Calculated properties

breaking of the Hf-O bond by HCl(aq) in hafnium silicate modeled as the cluster Hf(OH)3-OSi(OH)3, microsolvated by 3 additional H2O, c(preassociated etchant) = 1 mol/L, entering ligand first adds to the metal center by PBE0-D3(BJ)/SMD//B3LYP-D4 (remark: this method missed its lab check; rough, as its top isn't a saddle; the metal has fewer neighbors than in many solids, so may react far more easily than its film; the metal may hold too few waters; ωB97M-V's barriers on metals are below measured ones; forms with a further bridge, which can be much lower, were left out) -> activation free energy at 25 °C (largest rise from the reactants or any earlier minimum) 62.9 kJ mol⁻¹, per-bond log10 TST rate (rate in s⁻¹) for 1 M preassociated etchant at T = 25 °C 1.8
B4C [Cm], Co interstitial (Co_i) by DD-RSH-CAM (remark: a lower state may be missing; this method missed its lab check) -> max. stable charge state q 2 e, lowest value of q among the stable charge states -1 e
thermal ALD of Ir on Ir(111) from Ir(MeCp)(chd), then (CH3)3CNH2, doses: 10 Pa for 2 s then 100 Pa for 10 s, with 5 s purges, chd: 1,3-cyclohexadiene by a mean-field microkinetic model on RPBE//rev-vdW-DF2 (worse than guessing on published processes) (remark: this model missed its lab check; the model has no sink for the precursor's carbon, so any that stays limits growth; no growth of Ir, with solid C favoured; that may be false, as this functional puts deposition too far uphill) -> net GPC (Ir, 300 °C) 0.00 atoms/nm², net GPC (Ir, 400 °C) 0.00 atoms/nm²
Mo-doped t-HfO2 (P42/nmc) with 6.25% of cation sites substituted and 3.12% of cation sites vacant for charge compensation, zero external stress, random alloy modelled by one Hf29Mo2O64 SQS by LDA (remark: not checked against measurements; the tetragonal cell is distorted, and is tetragonal only on average) -> shortest edge length of the pseudo-cubic unit cell 5.002 Å, intermediate-length cell edge in the pseudocubic setting 5.024 Å, long-axis lattice parameter of the pseudocubic cell 5.114 Å
Si(001)-2×1 with all other surface sites capped by H, band of the umbrella of GeH3 bonded to Ge (one mode per cell) at the reacting site before the step GeH3* → GeH* + H2(g) (at the two atoms of one dimer (Ge-GeH3 and Ge-H)), slab model with a cell area of 2.4 nm² by rev-vdW-DF2 (remark: not checked against measurements) -> IR intensity per cell from the dynamic dipole normal to the surface 110 km/mol
gas-phase dissociation Ru(dmbd)(CO)2⁻ → Ru(CO)2⁻ + dmbd, dmbd: 2,3-dimethylbutadiene by ωB97M-V//ωB97X-D3(BJ) (remark: not checked against measurements) -> energy of dissociation at 0 K 2.72 eV
intermetallic IrAl [Pm-3m], random distribution of interstitial oxygen, N_defects/N_sites = 2.8/100, static ions, directional average by r²SCAN + Kubo-Greenwood on PBEsol geometries (remark: not checked against measurements; over 15% unsure, as the sampled cells differ; spin-orbit coupling, which is left out, would probably raise it) -> residual electrical resistivity 99.0 μΩ cm, ρ_res/c (c = defect concentration) 35 μΩ cm per % of sites
C2H6* → C2H5* + H* on the Al-terminated θ-CuAl2(001) surface by harmonic transition-state theory on rev-vdW-DF2 (remark: this method missed its lab check on barriers) -> log10 of the forward rate constant in s⁻¹ at 200 °C -1.8, log10 of the forward rate constant in s⁻¹ at 300 °C 0.4, log10 of the forward rate constant in s⁻¹ at 400 °C 2.0, log10 of the backward rate constant in site⁻¹ s⁻¹ at 300 °C and unit coverages 3.1, log10 of the reactive uptake coefficient per gas-surface collision at T = 300 °C -11.6